First-principles data

When a nitrogen-for-oxygen substitution (N_{O}) (site 3 of 3) in Ge3SiO8 [#65] (substituted fraction x = 1/16) is calculated with SCAN, the net spin magnetization integrated over the cell is 1 Bohr magnetons and the maximum site-projected spin moment is 0.628 Bohr magnetons.
We ran SCAN on a bromine-for-selenium substitution (Br_{Se}) in PdTeSe [#156] (substituted fraction x = 1/9) and found that its D(E) averaged from about 0.4 eV below to about 0.4 eV above E_F is 0.417 states/eV per atom.